First-principles data

Within r²SCAN, the Ti$_{5}$PtZn$_{2}$(100) surface (I4/mmm) (thickness t = 3.8 Å) (remark: doubtful: it includes the strain energy of another functional's geometry) is found to have a surface energy of 1.84 J m⁻².

The (110) surface of TiTaWAl (F-43m) (6.7 Å film) was studied in GGA-PBEsol, where its surface energy equals 2.43 J m⁻².